Compound  Case  Theory  Remark  Result
N on O's site in amorphous In-Ga oxide (In:Ga = 3:1)  at an O site originally bonded to Ga at 1.93 Å, Ga at 1.93 Å, In at 2.13 Å  DFT-r2SCAN  a learned potential made the glass; not checked against measurements, and a related check on crystals missed; a single hole may be bound too weakly; one site in one model  effective correlation energy U -0.46 eV
scission of surface-bound CH3C(O)NC into surface-bound CH3CO and CN on Rh(111)  -  harmonic transition-state theory on rev-vdW-DF2  this method missed its lab check on barriers  log10 of the forward rate constant in s⁻¹ (200 °C) 1.9; log10 of the forward rate constant in s⁻¹ (300 °C) 3.7; log10 of the forward rate constant in s⁻¹ (400 °C) 5.0; log10 of the backward rate constant in s⁻¹ (300 °C, per site at unit coverages) 5.6